Calculated properties

BeTe (F-43m), temperature: 300 by hybrid DFT (HSE06) => largest principal value of the lattice thermal conductivity tensor at 300 K (HSE06, phonon BTE) 87.16 W/m-K, isotropic average of κl at 300 K in the absence of isotopic disorder (HSE06 Boltzmann transport calculation) 189.99 W/m-K, τ_4ph⁻¹/τ_tot⁻¹ for heat-carrying phonons at T = 300 K (HSE06, Boltzmann equation) 10.4 %, phonon mean free path at which the normalized cumulative κL reaches 0.5 (BTE with HSE06, T = 300 K) 186.3 nm, a-axis lattice thermal conductivity at 300 K (BTE, HSE06) 87.16 W/m-K, lattice thermal conductivity along the b axis at 300 K from the Boltzmann transport equation with HSE06 87.16 W/m-K